Task: estimate the r2SCAN's bands fitted to HSE06's (with spin-orbit coupling) result for rhombohedral ordered Cd₀.₈Zn₀.₂Se (No. 160).
Answer: signed HSE06+SOC energy gap of the underlying bands (negative = overlap) 1.44 eV

Task: estimate the r2SCAN's bands fitted to HSE06's (with spin-orbit coupling) result for 1T-SnSe2 (P-3m1) (temperature: 900, bands: hse06, doping: 19).
Answer: signed HSE06+SOC energy gap of the underlying bands (negative = overlap) 1.07 eV

Q: What does r2SCAN's bands fitted to HSE06's (with spin-orbit coupling) give for orthorhombic Sr2Si (Pnma) (temperature: 900, bands: hse06, doping: 20)?
A: The signed HSE06+SOC energy gap of the underlying bands (negative = overlap) is 0.83 eV.

Task: estimate the r2SCAN's bands fitted to HSE06's (with spin-orbit coupling) result for monoclinic AgGaTeSe (No. 9) (temperature: 600, bands: hse06, doping: 19).
Answer: signed HSE06+SOC energy gap of the underlying bands (negative = overlap) 1.20 eV